Calculated properties

At the BEEF-vdW level, a 2D form of MoWS4 (Cmm2) (2 layers thick) shows an E_vac − E_CBM of 4.43 eV.
According to GGA-PBEsol, the (010) surface of KNaTl2O2 (Cm) (3.5 Å film) has an E_vac − E_CBM of 1.44 eV.
According to r2SCAN+D3(BJ)-ATM, the (11-20) surface of In2AlNAs2 (P3m1) (5.9 Å film) has an E_vac − E_CBM of 4.45 eV.
According to HSE, the (100) surface of CaMnOS (Cmc21) (9.4 Å film) (remark: not the ground state) has an E_vac − E_CBM of 2.16 eV.
According to GGA-PBEsol, the (100) facet of BiKO2 (C2/c) (6.4 Å thick film) has an E_vac − E_CBM of 2.73 eV.
At the HSE level, the (11-20) facet of LaRbSe2 (R-3m) (8.8 Å thick film) shows an E_vac − E_CBM of 1.83 eV.
At the sX-LDA level, the (010) facet of Sr3As2 (Immm) (8.9 Å thick film) shows an E_vac − E_CBM of 3.00 eV.
At the HISS level, the (110) facet of MoO2 (Fm-3m) (8.7 Å thick film) shows an E_vac − E_CBM of 2.68 eV.
According to GGA-PBEsol, the (100) facet of LiNa2PSe4 (I-4) (7.1 Å thick film) has an E_vac − E_CBM of 3.90 eV.
According to WC, a 2D form of HgPF6Br (remark: doubtful) has an E_vac − E_CBM of 6.68 eV.
According to GGA-PBEsol, the (001) surface of Li3Ba2NbN4 (C2/c) (14.3 Å film) has an E_vac − E_CBM of 1.34 eV.
At the HSE03 level, the (100) facet of Pb2SrCs2Se4 (C2/m) (8.3 Å thick film) shows an E_vac − E_CBM of 2.66 eV.
According to HSEsol, a sheet of HfPtS3Se (remark: doubtful) has an E_vac − E_CBM of 5.04 eV.
According to r²SCAN, the (010) facet of Tl5Cl3Br2 (C2/m) (6.6 Å thick film) has an E_vac − E_CBM of 2.62 eV.
According to HSE06+D3(BJ), a 2D form of Hf5S7Se3 (Cm) (2 layers thick) has an E_vac − E_CBM of 4.89 eV.
At the mTASK level, the (11-20) facet of SnPbMgSe3 (P3m1) (6.2 Å thick film) shows an E_vac − E_CBM of 3.05 eV.
At the LAK level, a 2D form of Sb2SeTe2 (C2/m) (2 layers thick) shows an E_vac − E_CBM of 4.15 eV.
At the HSE level, a 2D form of Ge2SSe (P21/c) (2 layers thick) shows an E_vac − E_CBM of 3.25 eV.
According to GGA-PBEsol, the (111) facet of vacancy-ordered double perovskite TiK2Cl6 (Fm-3m) (16.9 Å thick film) has an E_vac − E_CBM of 4.60 eV.
At the r²SCAN level, the (100) facet of TaBa2RbO5 (Immm) (8.1 Å thick film) shows an E_vac − E_CBM of 0.67 eV.
At the r²SCAN level, a 2D form of GaSF (P3m1) (1-layer) (remark: doubtful) shows an E_vac − E_CBM of 3.24 eV.
At the r²SCAN level, the (10-10) facet of PtCoF6 (R-3) (5.8 Å thick film) shows an E_vac − E_CBM of 8.00 eV.
According to v2-sregTM, the (010) surface of AgGaS2 (Pmn21) (15.8 Å film) has an E_vac − E_CBM of 4.92 eV.
At the r2SCAN+D3(BJ) level, a 2D form of PtHf3Se8 (C2/m) (2 layers thick) shows an E_vac − E_CBM of 4.94 eV.
At the WC level, a 2D form of BiScTe3 (remark: doubtful) shows an E_vac − E_CBM of 4.56 eV.
According to r²SCAN, a substitutional Bi impurity at the Ge site in a sheet of Ge2AlTaO6 (sublattice concentration 1/6) (remark: doubtful) has an E_vac − E_CBM of 2.95 eV.
According to HSE, the (010) facet of HgCdMgTe3 (Cm) (9.2 Å thick film) has an E_vac − E_CBM of 3.65 eV.
According to TASK, the (010) facet of AlIn2As2Sb (Cm) (4.3 Å thick film) has an E_vac − E_CBM of 3.12 eV.
At the mBEEF level, the (100) facet of SrS3 (P-421m) (16.6 Å thick film) shows an E_vac − E_CBM of 3.83 eV.
According to optB88-vdW, a (100) film of BaAl2S4 (about 8 Å thick (on the ordered crystal's own axes), with O for the outermost S) has an E_vac − E_CBM of 2.79 eV.
At the GGA-PBEsol level, the (010) facet of Ga2TiF8 (C2/m) (3.4 Å thick film) shows an E_vac − E_CBM of 5.82 eV.
According to TM, the (010) surface of Cd5SSeTe3 (Cm) (4.4 Å film) has an E_vac − E_CBM of 3.46 eV.